First-principles data

formula, space group, system, functional, remark, result
Al3PtLa2, R-3m, "Zn_Al defect, 1 of 12 replaced", r2SCAN+SOC, -, density of states within about 0.4 eV of the Fermi level 0.534 states/eV per atom
SnCu2GeO6, Pmm2, -, rev-vdW-DF2, doubtful: the cell and its end members may not have kept one structure, energy of mixing from CuGeO3 and CuSnO3 in the Pmma structure 40.12 meV/atom
Al6CuRu2, C2/m, -, MACE-MPA-0 (machine-learned potential), -, lowest optical phonon at the zone centre (negative if imaginary) 89.77 cm⁻¹
Ca2Ta2O7 (calcium pyrotantalate), C2/m, "Hf_Ta defect, 1 of 6 replaced", DFT (r2SCAN), -, net spin moment of the cell 1 μB; largest spin moment on one atom 0.407 μB